Computed values

BiIn2SbTe6, 2D sheet, uniaxial Δa/a0 = +2% at fixed transverse dimensions, with a the shortest lattice vector / HSEsol (remark: doubtful: the step to a band edge, which was taken from another method's bands, may not hold here) / EA 5.28 eV
PbPS3, 2D sheet / PBEsol / EA 3.92 eV